DFT results

initially bare Mo(110), after adsorbing 1.2 S per nm² (0.84 nm² cell) was studied in rev-vdW-DF2//r²SCAN+rVV10 (remark: r2SCAN+rVV10 missed its lab check on level shifts), where its work function equals 4.86 eV and its change in work function from the unmodified surface equals 0.08 eV. Within rev-vdW-DF2, an adlayer of SiH3 on Ru(10-11) (0.93 nm² cell) (remark: at best metastable in rev-vdW-DF2) is found to have a work function (4.3 per nm²) of 4.45 eV, a mean Bader charge per adsorbate (4.3 per nm²) of 0.14 e, a work function (5.4 per nm²) of 4.52 eV, a mean Bader charge per adsorbate (5.4 per nm²) of 0.15 e, a work function (6.5 per nm²) of 4.94 eV and a mean Bader charge per adsorbate (6.5 per nm²) of 0.14 e. an adlayer of CN on Ir(111) (1.03 nm² cell) was studied in rev-vdW-DF2, where its work function (1.0 per nm²) equals 6.03 eV, its mean Bader charge per adsorbate (1.0 per nm²) equals -0.50 e, its work function (1.9 per nm²) equals 6.28 eV, its mean Bader charge per adsorbate (1.9 per nm²) equals -0.48 e, its work function (3.9 per nm²) equals 6.70 eV and its mean Bader charge per adsorbate (3.9 per nm²) equals -0.45 e. Within RPBE//r²SCAN+rVV10, initially bare Ag(100), after adsorbing 0.8 Br per nm² (1.33 nm² cell) (remark: r2SCAN+rVV10 missed its lab check on level shifts) is found to have a work function of 4.28 eV and a change in work function from the unmodified surface of 0.24 eV. an adlayer of atomic C on N-terminated ε-TaN(10-11) (1.12 nm² cell) was studied in rev-vdW-DF2 (remark: the surface itself rearranges), where its work function (11.6 per nm²) equals 5.85 eV and its mean Bader charge per adsorbate (11.6 per nm²) equals -0.39 e. Within RPBE//r²SCAN+rVV10, initially bare Cu(111), after adsorbing 1.5 Cl per nm² (0.66 nm² cell) (remark: r2SCAN+rVV10 missed its lab check on level shifts) is found to have a work function of 4.75 eV and a change in work function from the unmodified surface of 0.09 eV. Within rev-vdW-DF2, an adlayer of SiH on Si-terminated C54-TiSi2(111) (1.36 nm² cell) (remark: lies above a mixture of thinner and denser layers in rev-vdW-DF2) is found to have a work function (4.4 per nm²) of 4.52 eV and a mean Bader charge per adsorbate (4.4 per nm²) of -0.19 e. A free-standing 1.8 nm thick (110) film of Pt (space group Fm-3m, No. 225) (13 ML thick) was studied in r²SCAN on rescaled PBEsol geometries (remark: this method missed its lab check on elements' work functions), where its work function equals 5.25 eV. Within r2SCAN, a free-standing 0.44 nm diameter [001] nanowire of MoSi2 (space group I4/mmm, No. 139) (Mo3Si6 per period, 9 atoms in total) (remark: this method missed its lab check on elements' work functions; partly reconstructed from the ideal cut; magnetic here, unlike the bulk, perhaps spuriously) is found to have a work function of 4.22 eV. an adlayer of EtCp on Al/Ni-terminated NiAl(110) (slab cell with a surface area of 0.94 nm²) was studied in rev-vdW-DF2, where its work function (1.1 per nm²) equals 3.99 eV, its mean Bader charge per adsorbate (1.1 per nm²) equals -0.91 e, its work function (2.1 per nm²) equals 3.63 eV, its mean Bader charge per adsorbate (2.1 per nm²) equals -0.80 e, its work function (3.2 per nm²) equals 3.60 eV and its mean Bader charge per adsorbate (3.2 per nm²) equals -0.74 e. Within r²SCAN+rVV10, initially bare Al(111), after adsorbing 10.9 H per nm² (0.83 nm² cell) (remark: a rebuilt layer, which a real surface needn't reach; this method missed its lab check on level shifts) is found to have a work function of 4.23 eV and a change in work function from the unmodified surface of 0.04 eV.